Calculated properties

SrZnOSe (#186) by r2SCAN => electron Frohlich coupling 1.05, electron polaron binding 39 meV, electron polaron mass 0.26 m_e, hole Frohlich coupling 2.03, hole polaron binding 77 meV, hole polaron mass 1.5 m_e
MgNb4O10 (P1) by r2SCAN => electron Frohlich coupling 1.39, electron polaron binding 106 meV, hole Frohlich coupling 1.93, hole polaron binding 145 meV, hole polaron mass 3.5 m_e, mean longitudinal polar phonon 73 meV
Mg₃Nb₆O₁₁ (#164) by r2SCAN => electron Frohlich coupling 1.10, electron polaron binding 84 meV, electron polaron mass 1.5 m_e, hole Frohlich coupling 1.38, hole polaron binding 106 meV, hole polaron mass 2.5 m_e
rhombohedral Ca₃SiO₅ by r2SCAN => electron Frohlich coupling 2.89, electron polaron binding 172 meV, electron polaron mass 0.96 m_e, hole Frohlich coupling 7.35, mean longitudinal polar phonon 57 meV